| formula | symmetry | case | method | volume [Å³ per atom] |
|---|---|---|---|---|
| LuYTi2O6 | #123 | - | MACE-MPA-0 (machine-learned potential) | 11.7 |
| Mg3Zn4O7 | Cm | Cm order with 52% unlike pairs | rigid-ion Morse (force field) | 11.9 |